{"compound": "BiSbTe3", "space_group": "R3m", "system": "sheet, 1 layer", "method": "HSE03", "theoretical minimum vertical band gap [eV]": 1.278}